Computed values

HSE06 on r2SCAN geometries gives an O atom (bonded to 1 Ga and 2 Zn at 1.80 to 1.95 Å) (the highest in coupling of 3 such) in amorphous Ga-Zn-O with Ga:Zn = 1:1 (pristine, quenched model 6) (remark: such values missed their lab check; a learned potential made the glass) a ¹⁷O quadrupolar coupling constant C_Q of 4.99 MHz.
DFT-PBEsol predicts that La,V co-doped antipolar orthorhombic Pbca ZrO2 with 3.12% La and 3.12% V on the cation sites (fully relaxed, single Zr30LaVO64 SQS) (remark: not checked against measurements) has an energy relative to the polar o-phase (Pca2_1) of -5.8 meV per formula unit.